Computed values

At the r2SCAN+U level, monoclinic Y2MgMnO6 (P2_1/c, #14) shows a formation energy of -3.23 eV per atom.